Computed values

Q: What does MACE-MPA-0+D3(BJ) (machine-learned potential) give for Zn2CdS3 in Cmc21?
A: The mean atomic volume is 21.2 Å³ per atom.

Task: estimate the vdW-DF-cx result for MgCoPtIn in P4/mmm.
Answer: DOS near EF (about ±0.4 eV) 0.753 states/eV per atom

Task: estimate the HSE06@PBE result for 2H-germanium carbide.
Answer: computed Eg (direct) 3.964 eV

Task: estimate the rigid-ion Morse (force field) result for zirconium germanate in Cmmm.
Answer: lowest Γ-point phonon frequency excluding acoustic modes (imaginary reported as negative) 137.5 cm^-1

Task: estimate the DD-r2SCANH result for Ca2MnO3 in Immm.
Answer: maximum spin magnetic moment on a single atom 4.582 μ_B

Q: What does vdW-DF2 give for BaNi2Si in R3m (remark: doubtful)?
A: The mean Fermi velocity ⟨vF⟩ is 3.327 10⁵ m/s.

Q: What does r2SCAN meta-GGA give for Y4PdAu2Zn in R-3m?
A: The DOS near EF (about ±0.2 eV) is 0.532 states/eV per atom.

Task: estimate the PET-OMat-S (machine-learned potential) result for Cu3Au-type PtNi3 (+3% [110] uniaxial strain).
Answer: mean atomic volume 12.2 Å³ per atom

Q: What does r2SCAN meta-GGA give for RbScSSe in R3m?
A: The Debye temperature from elastic constants is 310.3 K.

Task: estimate the MS-PBEl result for LuCo in R-3m.
Answer: E_f 0.21 eV per atom

Task: estimate the PET-OMat-S+D3(BJ) (machine-learned potential) result for ZrPtS4 in P2/m (-1% [001] uniaxial strain).
Answer: mean atomic volume 19.8 Å³ per atom

Task: estimate the HSE06 hybrid DFT result for IrPb2 in Fm-3m.
Answer: E_f 0.05 eV per atom

Q: What does HSE06@PBE give for a free-standing 2D crystal of HfSn2S6?
A: The computed energy band gap is 1.93 eV.

Q: What does DFT (PBEsol) give for WMo2NbO8 in P2/m?
A: The computed energy band gap is 0.00 eV.

Task: estimate the SevenNet-l3i5 (machine-learned potential) result for Ta4TiAl3 in Fmmm.
Answer: E_f -0.22 eV per atom

Q: What does r2SCAN meta-GGA give for Nb5Ir7 in Pmm2?
A: The mean atomic volume is 15.6 Å³ per atom.